DFT results

Au single atom on free-standing 1H-phase MoS2 monolayer with one Re dopant occupying one Mo site by HSE06+rVV10 on r2SCAN+rVV10 geometries (remark: not checked against measurements) -> through-sheet diffusion barrier from where the atom lands 4.72 eV
lone In atom on a one-layer-thick, defect-free h-BN membrane without a substrate by RPBE on r2SCAN+rVV10 geometries (remark: not checked against measurements) -> through-sheet diffusion barrier from where the atom lands 8.74 eV
one Fe atom on a suspended graphene membrane with a four-atom pore made by removing one C and the three atoms bonded to it by r2SCAN+rVV10 (remark: not checked against measurements; the atom falls into the opening, which then holds it; a hop in from further out wasn't calculated; leaving the opening costs more) -> through-sheet diffusion barrier from where the atom lands 0.00 eV
one Ir atom on free-standing pristine monolayer 1T-PtSe2 by r2SCAN+rVV10 (remark: not checked against measurements; may not be converged; a trap on the path costs more to leave) -> through-sheet diffusion barrier from where the atom lands 1.05 eV
single Hf adatom on a free-standing pristine 1T-PtS2 monolayer by RPBE on r2SCAN+rVV10 geometries (remark: not checked against measurements; a trap on the path costs more to leave) -> through-sheet diffusion barrier from where the atom lands 0.18 eV
Cu adatom on a free-standing 1H-WS2 monolayer containing a single top-layer S vacancy by r2SCAN+rVV10 (remark: not checked against measurements) -> penetration barrier from above, relative to the landing site 5.57 eV, permeation barrier through the sheet from the lower side, relative to the adsorption site where the atom lands 4.33 eV
single Sn atom on freestanding 1T-SnS2 monolayer with two S vacancies at nearest sites on opposite faces by r2SCAN+rVV10 (remark: not checked against measurements; a trap on the path costs more to leave) -> through-sheet diffusion barrier from where the atom lands 1.42 eV
one Sr atom on suspended graphene bearing a triple-vacancy defect by r2SCAN+rVV10 (remark: not checked against measurements; the saddle is unconfirmed; assumes that the spin changes freely; leaving the opening costs more) -> through-sheet diffusion barrier from where the atom lands 2.76 eV
single Ir atom on free-standing graphene with a double vacancy in its 555-777 reconstruction by r2SCAN+rVV10 (remark: not checked against measurements) -> through-sheet diffusion barrier from where the atom lands 1.80 eV
one Hf atom on free-standing monolayer 1H-MoS2 with two neighbouring S vacancies in the upper face by RPBE on r2SCAN+rVV10 geometries (remark: not checked against measurements; from below, a trap on the path costs more to leave; leaving the opening costs more) -> penetration barrier from above, relative to the landing site 4.10 eV, permeation barrier through the sheet from the lower side, relative to the adsorption site where the atom lands 1.44 eV
W/1H-WS2 free-standing monolayer with two adjacent top-face S monovacancies (one W atom) by r2SCAN+rVV10 (remark: not checked against measurements; from below, a trap on the path costs more to leave; leaving the opening costs more) -> penetration barrier from above, relative to the landing site 3.36 eV, permeation barrier through the sheet from the lower side, relative to the adsorption site where the atom lands 1.71 eV
single Rh atom on freestanding GaSe monolayer with one Se vacancy in the top Se layer by RPBE on r2SCAN+rVV10 geometries (remark: not checked against measurements; from below, a trap on the path costs more to leave; leaving the opening costs more) -> penetration barrier from above, relative to the landing site 1.99 eV, permeation barrier through the sheet from the lower side, relative to the adsorption site where the atom lands 0.19 eV